DFT results

Co6ZnGa5 in Cmmm, orthorhombic by r2SCAN → nearest-neighbour Co–Ga distance 2.46 Å, nearest-neighbour Co–Zn distance 2.49 Å